Computed values

SiH3SiH2SiH2(ads) on Si-terminated t-WSi2(112) (Br precoverage = 6.4 nm⁻²), 1.24 nm² cell
functional: rev-vdW-DF2
remark: the surface itself rearranges; the layer rearranges into a lower form than its reference
shortest Si-Si bond length at the adsorbate/surface interface: 2.48 Å
nearest surface W distance from adsorbate Si: 2.61 Å
nearest surface Si distance from adsorbate H: 1.66 Å
largest Si-H bond length inside the adsorbate: 1.71 Å
max. Si-Si bond length (adsorbate): 2.37 Å

SiHI2* on Ni/Si-terminated NiSi(111) precovered with 2.6 PF3/nm², 1.16 nm² cell
functional: rev-vdW-DF2
remark: an adsorbed state may be short-lived
shortest Si-Si bond length at the adsorbate/surface interface: 2.35 Å
nearest surface Si distance from adsorbate I: 2.92 Å
largest I-Si bond length inside the adsorbate: 2.60 Å
Si–H bond length in the adsorbate: 1.49 Å

SiH2Cl adsorbed on the Si-terminated CoSi2(111) surface pre-covered by 9.9 Cl nm⁻², 1.12 nm² cell
functional: rev-vdW-DF2
remark: the surface itself rearranges; the layer has a lower arrangement that the search missed; may include a further rebuilding of the surface
shortest Si-Si bond length at the adsorbate/surface interface: 2.43 Å
largest Si-H bond length inside the adsorbate: 1.49 Å
Si–Cl bond length in the adsorbate: 2.08 Å

SiCl3CH3 adsorbed on the (110) facet of tetragonal-phase MoSi2 terminated by molybdenum and silicon
functional: rev-vdW-DF2
shortest Si-Si bond length at the adsorbate/surface interface: 2.42 Å
nearest surface Mo distance from adsorbate Cl: 2.56 Å
C–H bond length in the adsorbate: 1.10 Å
C–Si bond length in the adsorbate: 1.88 Å
largest Si-Cl bond length inside the adsorbate: 2.38 Å

cyclo[CH(SiH)CHCHCHCH] adsorbed on Si-terminated Mo5Si3(110)
functional: rev-vdW-DF2
shortest Si-Si bond length at the adsorbate/surface interface: 2.41 Å
nearest surface Mo distance from adsorbate Si: 2.52 Å
nearest surface Si distance from adsorbate C: 1.93 Å
Si–H bond length in the adsorbate: 1.50 Å
Si–C bond length in the adsorbate: 1.92 Å
max. C-C bond length (adsorbate): 1.56 Å

SiH2Cl adsorbed on Si-terminated IrSi(011) (axes b < a < c) precovered with 7.6 Si per nm², 1.57 nm² cell
functional: rev-vdW-DF2
shortest Si-Si bond length at the adsorbate/surface interface: 2.35 Å
Si–H bond length in the adsorbate: 1.49 Å
Si–Cl bond length in the adsorbate: 2.10 Å

surface-bound cyclo-C(CH3)(SiH2)CHCHCHCH on Si-terminated, (210)-oriented HfSi (unit cell with b < c < a)
functional: rev-vdW-DF2
shortest Si-Si bond length at the adsorbate/surface interface: 2.74 Å
nearest surface Hf distance from adsorbate Si: 2.74 Å
nearest surface Hf distance from adsorbate H: 2.10 Å
nearest surface Si distance from adsorbate C: 1.94 Å
nearest surface Hf distance from adsorbate C: 2.42 Å
max. C-C bond length (adsorbate): 1.54 Å

SiHI2 adsorbed on Si-terminated NbSi2(10-12) precovered with 5.2 I per nm², 1.53 nm² cell
functional: rev-vdW-DF2
remark: the surface itself rearranges
shortest Si-Si bond length at the adsorbate/surface interface: 2.40 Å
largest I-Si bond length inside the adsorbate: 2.49 Å
Si–H bond length in the adsorbate: 1.49 Å

SiH3 adsorbed on Si-terminated C54-TiSi2(111) precovered with 10.3 CH3 per nm², 1.36 nm² cell
functional: rev-vdW-DF2
remark: the surface itself rearranges; the layer has a lower arrangement that the search missed; may include a further rebuilding of the surface
shortest Si-Si bond length at the adsorbate/surface interface: 2.34 Å
nearest surface Ti distance from adsorbate Si: 2.68 Å
nearest surface Ti distance from adsorbate H: 1.90 Å
largest Si-H bond length inside the adsorbate: 1.56 Å